Within r2SCAN meta-GGA, MgRhCuZn (space group Pmmm) is found to have an a-axis lattice constant of 3.542 Å, a cell parameter along the b axis of 3.927 Å, a lattice constant c of 3.935 Å, a calculated density of 7.771 g/cm^3 and a mean nearest-neighbour distance of 2.644 Å.